First-principles data

Crystal & Symmetry & Method & V/N [Å³ per atom] \\
\hline
GaSc$_5$N$_6$ & C2/m & DFT-PBEsol & 10.9 \\
MnMgTe$_2$ & Cm & SevenNet-l3i5 (machine-learned potential) & 33.5 \\
Mo$_5$Nb$_2$ & Fmmm & DFT-PBEsol & 15.9 \\
WVN$_2$ & Pmm2 & PET-OMat-S (machine-learned potential) & 9.5 \\